[Boltzmann equation in r2SCAN] chalcopyrite-type CuPN2: wave-like tunneling fraction of the lattice thermal conductivity at 300 K from the Boltzmann transport equation with r2SCAN = 2.23 %, max-to-min anisotropy ratio of the phonon thermal conductivity at 300 K from r²SCAN BTE calculations = 1.29, lowest directional κL at 300 K (r2SCAN, phonon BTE) = 13.16 W m⁻¹ K⁻¹, r2SCAN BTE mode-averaged phonon linewidth normalized by frequency at 300 K = 2.36 %, r2SCAN direction-averaged lattice thermal conductivity κL at 300 K = 14.4 W m⁻¹ K⁻¹
[r2SCAN, with independent particles] rhombohedral GeTe2 (R-3m): Im(ñ) of the film at 365 nm = 2.69, n (film, λ = 365 nm) = 2.67
[DFT (r2SCAN)] Sc6Sn2O (P-3m1), (10-11) surface: surface energy per unit area = 1.26 J/m2
[r2SCAN+U] orthorhombic Fe2CuSr3O8 (Pmm2): G-modulus = 72 GPa, modulus of elasticity in tension = 184 GPa
[Meep, on r2SCAN] Mn4Al11 (P-1), gap: HSE06, wavelength: 365, period: 100, width: 30, height: 150: WGP extinction ratio at 365 nm = 43.4 dB, wire-grid polarizer transmittance at 365 nm = 62 %
[r2SCANh] tetragonal Ta4BaO6 (P4/mmm): heat of formation = -2.68 eV/atom
[r2SCAN0] Al2ZnO4 spinel (Fd-3m): theoretical Eg^dir = 7.33 eV, calculated density = 4.70 g/cc, formation energy ΔEcp relative to the most competing phases = -70 meV per atom [experiment: density 4.58 g/cm³ (spinel, specific gravity)]
[DFT (r2SCAN)] orthorhombic MnLaSi2(061) surface (Cmcm): work function φ = 3.56 eV
[DFT (r2SCAN)] orthorhombic PbCs2O3(110) surface (Cmcm): surface energy per unit area = 0.29 J/m2
[r2SCAN's bands fitted to HSE06's (with spin-orbit coupling)] monoclinic HfCu2Tl2S4 (C2/m): HSE06 band gap of the underlying bands, including spin–orbit coupling = 1.07 eV
[r2SCAN+rVV10] monoclinic InSc3S6 (C2/c), temperature: 300: c-axis phonon thermal conductivity κph at T = 300 K (Boltzmann transport equation, r²SCAN meta-GGA) = 2.75 W m⁻¹ K⁻¹
[DFT (r2SCAN)] orthorhombic Ir3Y4Ge (Pmm2): G-modulus = 31 GPa, modulus of elasticity in tension = 85 GPa
[DD-r2SCANH with spin-orbit coupling] tetragonal ZrMgN2 (I4_1/amd): energy by which the lowest direct gap exceeds the band gap with the DD-r2SCANH functional = 0.00 eV
[AMSET without the carriers' screening of phonons (r2SCAN's bands fitted to HSE06's, with spin-orbit coupling)] tetragonal ZnCd2MgSe4 (I-4): AMSET electron drift mobility at T = 600 K = 105 cm² V⁻¹ s⁻¹, AMSET-calculated power factor (PF) at 600 K, maximised over electron concentration = 3.6 μW/(cm K²), S (AMSET, ne = 10¹⁹ cm⁻³, T = 600 K) = -165 uV/K, maximum figure of merit zT under electron doping at 600 K using an assumed lattice thermal conductivity = 0.18, AMSET electron mobility along the second-best axis at 600 K = 103 cm² V⁻¹ s⁻¹, 1/τ_POP (electrons, pure crystal, 600 K) = 97.2 per ps
[isotropic Eliashberg theory in r2SCAN] rock-salt HfN (Fm-3m): isotropic Eliashberg Tc (r2SCAN) = 13.1 K [experiment: superconducting temperature 6.2 K]
[DFT (r2SCAN)] ZnWN2 (P63/mmc): κL along a at 300 K (BTE, r2SCAN) = 22.62 W m⁻¹ K⁻¹, lattice thermal conductivity along the b axis at 300 K (BTE, r2SCAN) = 22.62 W m⁻¹ K⁻¹, c-axis phonon thermal conductivity κph at T = 300 K (Boltzmann transport equation, r²SCAN meta-GGA) = 6.90 W m⁻¹ K⁻¹, thermal-conductivity-weighted median phonon mean free path at 300 K from r2SCAN BTE calculations = 20.8 nm, directionally averaged lattice thermal conductivity κl at 300 K for a monoisotopic composition (Peierls–Boltzmann equation, r2SCAN) = 18.46 W m⁻¹ K⁻¹, fractional four-phonon contribution to the inverse lifetime of heat-carrying phonons at 300 K from Boltzmann transport theory at the r2SCAN level = 19.9 %
[r2SCAN+rVV10] monoclinic Sn3SrSe4 (Pm): net magnetic moment μ = 0.00 Bohr magnetons per atom
[DFT (r2SCAN)] monoclinic Rh7Dy3Si4 (C2/m): V/N = 16.0 A^3/atom
[DFT (r2SCAN)] TaWB (Cmcm): heat of formation = -0.59 eV/atom
[hybrid DFT (HSE06)] SrTeO4 (Pbcn): theoretical VBM–CBM gap = 4.37 eV
[r2SCAN+rVV10, from the Fermi surface] hexagonal Nb2TaB6 (P6/mmm): ⟨ωp⟩ = 8.24 eV
[DFT (r2SCAN)] Rh3Cu (I4/mmm), (110) surface: work function φ = 4.70 eV
[DFT-PBEsol] CaCuIn2 (Cmcm): bulk modulus B = 59 GPa
[DFT (r2SCAN)] orthorhombic AlPtO4 (Cmmm): calculated density = 8.00 g/cc, formation energy ΔEcp relative to the most competing phases = 39 meV per atom, cohesive energy per atom = 5.09 eV/atom, electronic DOS g(EF) = 0.41 per eV per atom